We ran PBE on C1 Pt1 Si1 Sn1 (P3m1) (at 3 GPa) and found that its density of states within about 0.2 eV of the Fermi energy is 0.368 states/eV per atom. We ran PBE on Ce1 La1 Ni1 O4 (I4mm) ((001) plane strained biaxially by +1.5%) (remark: doubtful) and found that its density of states within about 0.2 eV of the Fermi energy is 0.973 states/eV per atom, its strain energy per atom is 3.550 meV atom⁻¹ and its average in-plane stress (tensile positive) is 3.119 GPa. We ran PBEsol on Ge3 La1 Rh1 (I4mm) and found that its density of states within about 0.2 eV of the Fermi energy is 0.329 states/eV per atom, its isotropically averaged Drude plasma energy is 3.909 eV, its intraband plasma frequency ω_p (E ∥ ab) is 3.900 eV, its c-axis Drude plasma frequency is 3.927 eV, its orientation-averaged ρλ product is 19.74 10⁻¹⁶ Ω m² and its in-plane ρλ product is 20.24 10⁻¹⁶ Ω m². When S3 Te1 Ti2 (P3m1) is calculated with LDA, the density of states within about 0.2 eV of the Fermi energy is 0.663 states/eV per atom. We ran PBE on Sc2PtZn (Fm-3m) and found that its density of states within about 0.2 eV of the Fermi energy is 0.586 states/eV per atom and its mean Fermi speed is 4.437 10⁵ m/s. We ran LDA on Co1 Ni1 Si1 (Amm2) (lattice fixed to that of PtNiSi) and found that its density of states within about 0.2 eV of the Fermi energy is 1.030 states/eV per atom, its electron spin polarization in an energy window around E_F is -55.03 % and its largest on-site spin moment is 1.284 Bohr magnetons. We ran PBE+D3(BJ) on S2 Se2 Sn1 Zr1 (P2/m) and found that its density of states within about 0.2 eV of the Fermi energy is 0.200 states/eV per atom. When Lu2 Mo1 N2 O2 (P-6m2) (at 2.5 GPa) is calculated with PW91, the density of states within about 0.2 eV of the Fermi energy is 0.277 states/eV per atom. When TiPtSi4 (F222) (at 20 GPa) is calculated with PBE, the density of states within about 0.2 eV of the Fermi energy is 0.545 states/eV per atom. We ran r2SCAN+rVV10 on beta-FeSe (P4/nmm) (remark: not the ground state; doubtful) and found that its density of states within about 0.2 eV of the Fermi energy is 0.698 states/eV per atom and its mean Fermi speed is 2.638 10⁵ m/s. We ran PBEsol on Fe2Ru3Ni3 (Pmmm) (+2.4% uniaxial strain along [010]) and found that its density of states within about 0.2 eV of the Fermi energy is 1.116 states/eV per atom, its electron spin polarization in an energy window around E_F is 2.20 %, its largest on-site spin moment is 2.367 Bohr magnetons, its strain energy per atom is 4.912 meV atom⁻¹ and its axial stress under uniaxial loading (tensile positive) is 5.525 GPa. When Hf1 N3 Ti2 (I4/mmm) is calculated with PBE, the density of states within about 0.2 eV of the Fermi energy is 0.375 states/eV per atom. When Pt1 Si4 Ti3 (Pm) (-3% axial strain in the [001] direction) is calculated with r2SCAN, the density of states within about 0.2 eV of the Fermi energy is 0.572 states/eV per atom, the strain energy per atom is 4.095 meV atom⁻¹ and the axial stress under uniaxial loading (tensile positive) is -2.792 GPa. We ran PBEsol on Mo1 Nb1 Se4 (P-6m2) (at 8 GPa) and found that its density of states within about 0.2 eV of the Fermi energy is 0.424 states/eV per atom. We ran r2SCAN+D3(BJ) on LiNbNCl (P-6m2) (+1.6% biaxial strain in the (0001) plane) and found that its density of states within about 0.2 eV of the Fermi energy is 0.508 states/eV per atom, its strain energy per atom is 7.464 meV atom⁻¹ and its average in-plane stress (tensile positive) is 5.670 GPa. When a freestanding sheet of Sn1 Te4 Zr1 (uniaxial strain of +2.4% parallel to the shortest primitive vector) is calculated with PBE, the density of states within about 0.2 eV of the Fermi energy is 0.324 states/eV per atom, the strain energy per atom is 3.538 meV atom⁻¹ and the 2D uniaxial stress σ (positive in tension) is 0.942 N/m. When B1 Mn2 (I4/mcm) (lattice fixed to that of Ni2B) is calculated with PBEsol, the density of states within about 0.2 eV of the Fermi energy is 0.942 states/eV per atom. We ran RPBE on Ce1 Zr1 (R-3m) (ε_biax = +1.5% in the (0001) plane, all other strains zero) and found that its density of states within about 0.2 eV of the Fermi energy is 2.360 states/eV per atom and its mean Fermi speed is 2.677 10⁵ m/s. When Ti3C2 MXene (P6_3/mmc) is calculated with PBEsol (remark: doubtful), the density of states within about 0.2 eV of the Fermi energy is 0.290 states/eV per atom. We ran LDA on As2 Ge1 Zn1 (R3m) and found that its density of states within about 0.2 eV of the Fermi energy is 0.168 states/eV per atom and its mean Fermi speed is 4.723 10⁵ m/s. We ran LDA on TiNbNi4 (F-43m) and found that its density of states within about 0.2 eV of the Fermi energy is 1.561 states/eV per atom. We ran PBE+D4 on Ag1 Zn1 (R-3m) and found that its density of states within about 0.2 eV of the Fermi energy is 0.268 states/eV per atom and its mean Fermi speed is 12.71 10⁵ m/s. When Ga2 La1 (P6/mmm) (lattice fixed to that of SrGa2) is calculated with LDA, the density of states within about 0.2 eV of the Fermi energy is 0.586 states/eV per atom and the mean Fermi speed is 4.589 10⁵ m/s. When Al1 Ga1 (Cm) (sheared by +2.25% between the [001] and [010] axes) is calculated with WC, the density of states within about 0.2 eV of the Fermi energy is 0.391 states/eV per atom, the strain energy per atom is 0.762 meV atom⁻¹ and the σ_shear is 0.560 GPa. When Cu2 Ge1 Te4 Zn1 (I-42m) ((001) plane strained biaxially by +2.4%) is calculated with PBE+D3(BJ) (remark: doubtful), the density of states within about 0.2 eV of the Fermi energy is 0.116 states/eV per atom. When AlBSb2 (P-3m1) is calculated with PBEsol, the density of states within about 0.2 eV of the Fermi energy is 0.389 states/eV per atom. We ran PBEsol on Hf3Si2 (P4/mbm) and found that its density of states within about 0.2 eV of the Fermi energy is 0.691 states/eV per atom. We ran WC on Ru5 Ta3 W2 (P2/m) and found that its density of states within about 0.2 eV of the Fermi energy is 0.627 states/eV per atom. We ran r2SCAN on IrPt3 (P4/mmm) (+1.2% shear strain between [100] and [001]) and found that its density of states within about 0.2 eV of the Fermi energy is 1.592 states/eV per atom. We ran r2SCAN on A15 Mo3Ir ((001) plane strained biaxially by -1.2%) and found that its density of states within about 0.2 eV of the Fermi energy is 1.079 states/eV per atom. We ran LAK on As2 Cu4 Li1 P1 (P4/mmm) and found that its density of states within about 0.2 eV of the Fermi energy is 0.465 states/eV per atom. When CuSiP2 (I-42d) (+2.4% biaxial strain in the (001) plane, other dimensions held) is calculated with LDA, the density of states within about 0.2 eV of the Fermi energy is 0.573 states/eV per atom.